DFT results

Within r2SCAN ΔSCF on r2SCAN+rVV10 geometries, a surface Zr atom (bonded to 6 O, and to F of the adsorbate; 1.7 Å below the adsorbate-free surface's top heavy atom) beside reacted HF (split into F (on Zr) and H (on O)) on hydroxylated monoclinic ZrO2(-111), with 4.5 bridging OH per nm² (coverage 0.75 per nm²) (remark: its lab check passed, but had no case like this; other products may be lower; less sure for a transition metal in a compound) is found to have a ΔBE(Zr 3d5/2) vs. the substrate peak of 0.16 eV, an initial-state part of BE(Zr 3d5/2) − BE(substrate Zr 3d5/2) of -0.03 eV and a Zr 3d5/2 core-level shift from the substrate line (final-state part only) of 0.19 eV.